acetone adsorbed on bare monoclinic HfO2(-111), coverage 0.76 per nm², intact by r²SCAN+rVV10 (remark: a bond of the surface opens) → adsorption energy (negative if bound) -1.75 eV